Computed values

## CoPt3Al6 (P3m1, no. 156)
SevenNet-0 (machine-learned potential) results
lowest optical phonon at the zone centre (negative if imaginary): 44.15 cm⁻¹

## Ga2AlSb3 (I-4m2, no. 119)
DFT-PBEsol results
lowest optical phonon at the zone centre (negative if imaginary): 48.78 cm⁻¹

## HfGeO4 (P-4m2)
DFT-PBE results
remark: doubtful
lowest optical phonon at the zone centre (negative if imaginary): 30.61 cm⁻¹
mean electronic relative permittivity: 5.879
long-wavelength refractive index (mean over directions): 2.425

## TiSiTe, 2D sheet
PET-MAD-S 1.6 (machine-learned potential) results
lowest optical phonon at the zone centre (negative if imaginary): 69.42 cm⁻¹

## BaPtSi3 (I4mm, no. 107), -1.5% axial strain in the [001] direction
DFT (r2SCAN) results
lowest optical phonon at the zone centre (negative if imaginary): 118.8 cm⁻¹

## MoWCo6 (P-6m2, no. 187)
EAM (force field) results
lowest optical phonon at the zone centre (negative if imaginary): -89.97 cm⁻¹

## InAl4P5 (R3m, no. 160)
DFT-PBE results
lowest optical phonon at the zone centre (negative if imaginary): 53.41 cm⁻¹

## WMoSSe3 (Cm), +5.4% shear strain between [010] and [100]
PBE+D3(BJ) results
lowest optical phonon at the zone centre (negative if imaginary): 107.2 cm⁻¹
mean electronic relative permittivity: 13.61
long-wavelength refractive index (mean over directions): 3.690

## Pb2HfTiO6 (Pmm2, no. 25)
MACE-MPA-0 (machine-learned potential) results
lowest optical phonon at the zone centre (negative if imaginary): -48.31 cm⁻¹

## In3PAs2 (Cmc21, no. 36)
PET-MAD-S 1.6 (machine-learned potential) results
lowest optical phonon at the zone centre (negative if imaginary): 49.83 cm⁻¹

## 3R-CuInO2
DFT-PBEsol results
lowest optical phonon at the zone centre (negative if imaginary): 125.4 cm⁻¹

## SrHfSb2Te2 (P4mm, no. 99)
PET-OMAD-S+D3(BJ) (machine-learned potential) results
lowest optical phonon at the zone centre (negative if imaginary): 72.65 cm⁻¹